Simulation summary

1. intermetallic CoAu2CuSn4(11-20) surface (P3m1), film thickness 6.2 Å: r²SCAN work function Φ 4.42 eV
2. Ca3CrN3 (Cmcm): r²SCAN DOS within ~0.4 eV of EF 0.134 states/eV per atom, spin polarization around the Fermi energy 63.88 %
3. β1-Cu3Al (Fm-3m), substitutional palladium impurity at the aluminum site, 25% Pd-doped: GGA-PBEsol DOS within ~0.4 eV of EF 0.313 states/eV per atom
4. CsTaAsPO8 (Cm): r²SCAN ΔHf -2.38 eV/atom
5. intermetallic Ti3CoPd2 (P4/mmm), neutral cobalt vacancy, pure-element reservoirs, 24-atom supercell: GGA-PBEsol energy of formation 1.81 eV
6. HgZn5S3Te3 (P3m1), neutral zinc antisite on the tellurium site (site 2 of 3), supercell size: 36 atoms: GGA-PBEsol (remark: doubtful: the moment doesn't fit the electron count, so bands are partly filled on this k-mesh) net μ_spin per cell 1.129 μ_B, largest local spin magnetic moment μ_spin 0.121 μ_B
7. RaAg2SiSe4(001) surface (I222), film thickness 12.5 Å: r²SCAN E_vac − E_CBM 3.49 eV
8. Rh2PtIn (I4/mmm), Ag substituting for In, 1 in 8: r2SCAN+rVV10+SOC (remark: doubtful: it includes the strain energy of another functional's geometry) substitution energy 1.74 eV